Within r2SCAN+rVV10, a surface Ni atom (bonded to 4 Si, and to N of the adsorbate; 0.4 Å above the adsorbate-free surface's top heavy atom) beside intact adsorbed Hf(NEtMe)4 on clean (010)-oriented NiSi surface (Pnma convention, b shorter than a and c) (coverage 0.44 × 10¹⁴ cm⁻²) (remark: the thin slab distorts; the surface is metastable, as it has a lower form) is found to have a min. Ni-Si bond distance of 2.25 Å, a d_max(Ni–Si) of 2.42 Å and a distance from surface Ni to the bonded N atom of the adsorbate of 2.06 Å.